## a-HfO2 with a surface OH coverage of 6.7 per nm², reaction C8H18O3P* + H2O → OctPO3H2 + OH* at a full inhibitor layer of octylphosphonic acid (bound by OctPO3H2 + OH* → PC8H17O3* + H* + H2O; 5.0 per nm²), 1.19 nm² surface unit cell
r2SCAN+rVV10 results
remark: one patch of a glass that a learned potential made; other bonds change too
O–Hf bond length of the newly formed bond in the product: 2.11 Å